Computed values

We ran HSE on tetragonal Zn2SiTe4 [No. 111] and found that its computed Eg (1L) is 1.95 eV.